Q: What does DFT-HSE06 give for Au3 Pd1 (#139) (remark: without LO-TO splitting)?
A: The highest zone-center phonon is 164 cm⁻¹.